Computed values

orthorhombic ZnTa<sub>2</sub>O<sub>6</sub>(001), terminated by 2 O over O, from the bulk band edges
functional: HSE06
ionization potential (IP): 8.75 eV

NH4In(HPO3)2 (P63mc), (10-10) surface, ending in half a plane of H2P2 over O, from the bulk band edges
functional: r²SCAN+rVV10
ionization potential (IP): 6.62 eV

La<sub>2</sub>Zn<sub>2</sub>O<sub>5</sub>(001) (Pnma, no. 62), terminated by 2 O over 2 O, O and Zn, from the bulk band edges
functional: r2SCAN
ionization potential (IP): 4.40 eV

Ca<sub>2</sub>SnSe<sub>3</sub>(011) (Immm, no. 71), terminated by half a layer of Sn over Se, from the bulk band edges
functional: r²SCAN+rVV10
ionization potential (IP): 4.51 eV

LiBa<sub>2</sub>GaS<sub>4</sub>(001) (P2<sub>1</sub>/m, no. 11), terminated by Ba over S, from the bulk band edges
functional: HSE06
ionization potential (IP): 4.59 eV

La(CN<sub>2</sub>)F(010) (Cmcm, no. 63), terminated by F over La, 2 N and 2 C, from the bulk band edges
functional: r2SCAN
ionization potential (IP): 6.28 eV

Cs<sub>2</sub>CuF<sub>6</sub>(112) (I4/mmm, no. 139), terminated by 2 F over Cs<sub>2</sub>CuF<sub>2</sub>, from the bulk band edges
functional: r2SCAN
ionization potential (IP): 7.89 eV

RbNaTiO<sub>3</sub>(010) (C2/c, no. 15), terminated by Rb over O, from the bulk band edges
functional: r2SCAN
ionization potential (IP): 3.54 eV

ordered Mg<sub>0.25</sub>Cd<sub>0.75</sub>Te(001) (Amm2, no. 38), terminated by half a layer of MgCd over 2 Te, from the bulk band edges
functional: HSE06
ionization potential (IP): 6.16 eV

Ca<sub>2</sub>SiS<sub>4</sub>(100) (Pnma, no. 62), terminated by Ca over 2 S, from the bulk band edges
functional: HSE06
ionization potential (IP): 7.13 eV

Ba<sub>2</sub>SrTeO<sub>6</sub>(0001) (R-3, no. 148), terminated by half a layer of Sr over Ba, from the bulk band edges
functional: r2SCAN
ionization potential (IP): 3.40 eV

Ca<sub>2</sub>TiO<sub>4</sub>(001) (I4/mmm, no. 139), terminated by O over Ca, from the bulk band edges
functional: HSE06
ionization potential (IP): 5.21 eV